First-principles data

RuCoNi3Al5 (Amm2) (ε_[010] = -1.5%, uniaxial) was studied in PET-OMat-S (machine-learned potential), where its strain energy Es equals 1.794 meV per atom and its uniaxial normal stress (compression negative) equals -3.099 GPa. Au2In3Sb (R3m) (+2% equibiaxial strain in (0001), other strain components zero) was studied in DFT-PBE (remark: doubtful), where its strain energy Es equals 8.061 meV per atom.